DFT results

formula  space group  case  theory  remark  result
monoclinic ZrO2  P21/c  Si on Zr's site next to interstitial O, in its lowest form at each charge  r2SCAN  not checked against measurements  charge-state -2 relaxation volume, Fermi level pinned to the valence band edge -1.8 Å³; relaxation volume in charge state -2 with the Fermi level at the conduction band minimum -2.1 Å³; change in formation energy per unit tensile biaxial strain in the (001) plane for charge state -2 with the Fermi level at the valence band maximum 35 meV/%; rate of change of formation energy with axial tensile strain, stress applied along [100] only, charge -2, electron chemical potential at the valence band maximum -26 meV/%
4H-carborundum  -  tungsten interstitial, in its lowest form at each charge  r2SCAN  not checked against measurements  V_rel (q = 0) 15.3 Å³; biaxial strain coefficient of the formation energy, (001) plane, tensile strain positive, charge state q = 0 -575 meV/%; strain coefficient of the formation energy for uniaxial stress along [100], tension positive, charge state q = 0 -230 meV/%
RuAl (ruthenium monoaluminide)  Pm-3m  ruthenium-site rhenium  r2SCAN  it's magnetic in only some functionals  point-defect relaxation volume from a 216-site supercell calculation 2.2 Å³; minimum interatomic distance between the defect atom and Al 2.67 Å; Bader charge of the Re defect atom -1.71 e; local magnetic moment of the Re defect atom, positive when parallel to the cell's total moment 0.94 μB
CuAu-I ordered InGaAs2  -  missing gallium atom, an ordered alloy, in its lowest form at each charge  HSE06  the spin is unsure; not checked against measurements  charge-state -1 relaxation volume, Fermi level pinned to the valence band edge -9.3 Å³; relaxation volume in charge state -1 with the Fermi level at the conduction band minimum -25.9 Å³; change in formation energy per unit tensile biaxial strain in the (001) plane for charge state -1 with the Fermi level at the valence band maximum 21 meV/%; min. dE_f/dε over orientations (uniaxial stress ∥ [100], tetragonal cell, tensile ε > 0, q = -1, EF = E_VBM) -4 meV/%; formation energy change per unit tensile strain under uniaxial stress along [100] (tetragonal axes), highest value over orientations, q = -1, EF at the valence band maximum 24 meV/%
m-hafnium dioxide  -  complex of a missing hafnium atom and a hydrogen interstitial, in its lowest form at each charge  r2SCAN  not checked against measurements  charge-state -3 relaxation volume, Fermi level pinned to the valence band edge 7.9 Å³; relaxation volume in charge state -3 with the Fermi level at the conduction band minimum 5.3 Å³; change in formation energy per unit tensile biaxial strain in the (001) plane for charge state -3 with the Fermi level at the valence band maximum -147 meV/%; rate of change of formation energy with axial tensile strain, stress applied along [100] only, charge -3, electron chemical potential at the valence band maximum -157 meV/%
β-Si3N4  P63/m  O on N's site next to a vacancy of N, in its lowest form at each charge  HSE06  the pair may not be bound; not checked against measurements  charge-state +2 relaxation volume, Fermi level pinned to the valence band edge -2.2 Å³; relaxation volume in charge state +2 with the Fermi level at the conduction band minimum 2.2 Å³; change in formation energy per unit tensile biaxial strain in the (001) plane for charge state +2 with the Fermi level at the valence band maximum -104 meV/%; dE_f/dε for uniaxial stress ∥ [100] (ε > 0 in tension, q = +2, EF = E_VBM, min. over orientations) -100 meV/%; maximum strain derivative of the defect formation energy over orientations, uniaxial tension along [100], charge state +2, Fermi level at the VBM 59 meV/%
elemental silicon-I  -  osmium interstitial, in its lowest form at each charge  HSE06  -  charge-state -1 relaxation volume, Fermi level pinned to the valence band edge -1.5 Å³; relaxation volume in charge state -1 with the Fermi level at the conduction band minimum 1.4 Å³; minimum dE_f/dε over defect orientations for biaxial tensile strain in the (001) plane, q = -1, EF at the VBM 6 meV/%; upper bound over defect orientations of the formation energy change per unit tensile biaxial strain in the (001) plane, charge -1, Fermi level at VBM 14 meV/%; dE_f/dε for uniaxial stress ∥ [110] (ε > 0 in tension, q = -1, EF = E_VBM, min. over orientations) 3 meV/%; maximum strain derivative of the defect formation energy over orientations, uniaxial tension along [110], charge state -1, Fermi level at the VBM 7 meV/%
zinc-blende SiGe  -  germanium-site phosphorus, an ordered alloy, in its lowest form at each charge  HSE06  not checked against measurements  charge-state +1 relaxation volume, Fermi level pinned to the valence band edge -5.3 Å³; relaxation volume in charge state +1 with the Fermi level at the conduction band minimum -8.1 Å³; change in formation energy per unit tensile biaxial strain in the (001) plane for charge state +1 with the Fermi level at the valence band maximum 37 meV/%; rate of change of formation energy with axial tensile strain, stress applied along [110] only, charge +1, electron chemical potential at the valence band maximum 18 meV/%
HfZrO4 (hafnium zirconate)  Pc  gallium interstitial, an ordered alloy, in the lowest form on its migration path  r2SCAN  a rival form or path lies close; not checked against measurements  charge-state +3 relaxation volume, Fermi level pinned to the valence band edge 19.0 Å³; relaxation volume in charge state +3 with the Fermi level at the conduction band minimum 25.2 Å³
Pt2Si (diplatinum silicide)  I4/mmm  missing platinum atom  r2SCAN  -  point-defect relaxation volume from a 216-site supercell calculation -6.0 Å³; d_min(vacancy–Si) 2.37 Å
NbC  Fm-3m  H trapped at a vacancy of Nb, H next to 1 C  r2SCAN  rough, from a coarse k-mesh  relaxation volume ΔV_rel -1.2 Å³
beta-gallia  C2/m  gallium-site lithium, in its lowest form at each charge  HSEsol  not checked against measurements  charge-state -1 relaxation volume, Fermi level pinned to the valence band edge 1.3 Å³; relaxation volume in charge state -1 with the Fermi level at the conduction band minimum -5.8 Å³
Mo  Im-3m  Sn on Mo's site next to a vacancy of Mo, in the lowest form on its migration path  r2SCAN  the same calculation in PBEsol missed its lab check  relaxation volume ΔV_rel -2.0 Å³
rutile stannic oxide  -  gallium interstitial, in the lowest form on its migration path  r2SCAN  not checked against measurements  charge-state +3 relaxation volume, Fermi level pinned to the valence band edge 9.9 Å³; relaxation volume in charge state +3 with the Fermi level at the conduction band minimum 35.6 Å³
C54 TiSi2  Fddd  Li on Ti's site  PBEsol  not checked against measurements  relaxation volume ΔV_rel 0.5 Å³; slope of the defect formation energy versus biaxial strain in the (001) plane (tensile positive) 26 meV/%; strain derivative of the defect formation energy under uniaxial tension along [100] 30 meV/%
IrAl  Pm-3m  native aluminum interstitial, Al-Ir dumbbell on Ir's site, oriented about ⟨110⟩  r2SCAN  -  point-defect relaxation volume from a 108-site supercell calculation 27.5 Å³; QTAIM charge of the Al interstitial atom 2.06 e